{"formula": "H-terminated Ge(110) (one H per surface Ge atom)", "case": "etch step (*Ge)(*GeH)2GeF + F2(g) → (*Ge)(*GeH)GeF2 + *GeHF (F2 breaking the Ge-Ge chain bond), in-plane cell area of 1.36 nm²", "xc": "r2SCAN+rVV10", "remark": "the molecule's second half may instead land elsewhere or escape", "change in outward dipole moment per cell from the initial surface to the adsorbed products [e Å]": -0.11}